With HSE06, we obtain for Mg on Si's site next to interstitial F in 4H-SiC (P63mc) (in its lowest form at each charge) (remark: it may have changed its form; not checked against measurements) a CTL (0/-1) referenced to the valence band edge, -2% in-plane biaxial strain on (001) of 1.083 eV.

With HSE06, we obtain for a substitutional iron impurity at the aluminum site (FeAl) in rhombohedral perovskite AlLaO3 (ground-state structure at each charge state q) (remark: rough, as the host's stress is far from linear; the spin is unsure; the supercell may bias an open shell's anisotropy; a doubtful electronic state; it may have changed its form; not checked against measurements) a CTL (+1/0) referenced to the valence band edge, -2% in-plane biaxial strain on (001) of 1.273 eV.